Simulation summary

compound & symmetry & method & bulk modulus B$_0$ [GPa] \\
\hline
ordered Pt$_3$Ge$_{1.5}$Si$_{0.5}$ & Amm2 & DFT-PBEsol & 199 \\
HfNiGe & F$\bar{4}$3m & DFT-PBEsol & 158 \\
KSrBrI$_2$ & Cmcm & DFT-PBEsol & 16 \\
monoclinic ordered Mg0.5Zn0.5Te0.125S0.125Se0.75 & Cm & SevenNet-0 (machine-learned potential) & 49 \\
CdHgZnS$_3$ & P2$_1$ & SevenNet-0 (machine-learned potential) & 55 \\
Ti$_2$W$_2$AlC$_3$ & P6$_3$mc & PET-MAD-S 1.6 (machine-learned potential) & 199 \\
Mn$_4$VPtC$_2$ & Immm & DFT-PBEsol & 318 \\
CuSnBiTe3 & P21/m & PET-OMAD-S (machine-learned potential) & 33 \\